{"compound": "HfTi4ZrN6", "space_group": "P3m1", "method": "r2SCAN meta-GGA", "cell volume per atom [Å³/atom]": 10}
{"compound": "ordered ZrTa0.5Nb0.5Ge", "space_group": "Immm", "system": "biaxial ε∥ = +1.5%, (001) plane", "method": "DFT (PBEsol)", "remark": "without LO-TO splitting", "ω_max(Γ) [cm-1]": 259}
{"compound": "Nb4Co3Ir5", "space_group": "P2/m", "method": "DFT (PBEsol)", "cell volume per atom [Å³/atom]": 14}
{"compound": "CaCdZn2Se4", "space_group": "Pmm2", "method": "PET-OMat-S (machine-learned potential)", "cell volume per atom [Å³/atom]": 28}